First-principles data

Pd3Cu3Sn2 [R3m] (on the lattice of Co3Cu3Sn2) was studied in PW91, where its density of states within about 0.2 eV of the Fermi level equals 0.304 states/eV per atom.
Within PBE, V2N [P-3m1] is found to have a density of states within about 0.2 eV of the Fermi level of 0.579 states/eV per atom and a mean Fermi velocity of 3.906 10⁵ m/s.
HfSTe [P3m1] (-2% [11-20] uniaxial strain) was studied in PBE+D3(BJ), where its density of states within about 0.2 eV of the Fermi level equals 0.256 states/eV per atom, its mean Fermi velocity equals 4.205 10⁵ m/s, its energy relative to the unstrained cell equals 2.799 meV/atom and its uniaxial stress, positive in tension equals -1.662 GPa.
Within PBEsol, ScZrRu3Ni3 [P-4m2] (uniaxial strain ∥ [110]: +1.6%, transverse dimensions constant) is found to have a density of states within about 0.2 eV of the Fermi level of 1.025 states/eV per atom, an energy relative to the unstrained cell of 3.273 meV/atom and a uniaxial stress, positive in tension of 4.979 GPa.